DFT results

crystal  space group  case  theory  remark  result
AlB5N6  P-62m, #189  +3% strain along [1-100], no Poisson relaxation  PBEsol+D3(BJ)  -  theoretical band-gap energy 3.7 eV
Ba2SnTiO6  P4/mmm, #123  +1% strain along [100], no Poisson relaxation  PBEsol  -  mean nearest-neighbour (NN) spacing 2.170 Å; shortest bond length from O to its first coordination sphere 1.946 Å; maximum first-shell O–neighbour separation r_max 2.102 Å
Cs3Cl2Br  Immm, #71  -2.4% uniaxial strain parallel to [100]  r2SCAN  doubtful  harmonic average of the effective mass of holes over crystal directions 1.648 m_e
ordered Ta0.5Nb0.5O2  Pmmm, #47  +1% uniaxial strain parallel to [010]  r2SCAN  -  volume 12 Å^3/atom
ordered Ga0.75In0.25As  Cm, #8  -  PBE  -  volume 25 Å^3/atom
PdAuAg6In4  Cm, #8  -  PBEsol  -  density of states within about 0.4 eV of the Fermi energy 0.303 states/eV per atom
WPCl  -  sheet  r2SCAN  doubtful  electron affinity 5.6 eV
WSSe  P3m1  +2.4% biaxial strain in the (0001) plane, other dimensions held  rev-vdW-DF2  -  effective mass of electrons 0.42 m_e